DFT results

| Crystal | Case | Theory | Remark | Lowest barrier to a single site-to-site hop of Cl, q = +1 [eV] |
|---|---|---|---|---|
| Cl occupying the oxygen site in underdense a-InGaZnO4 (ρ = 5.53 g cm⁻³) | mean over sites | r²SCAN | a learned potential made the glass; not checked against measurements; a lower hop is often missed; one hop doesn't show how mobile it is; the sites that gave a value needn't be typical | 0.92 |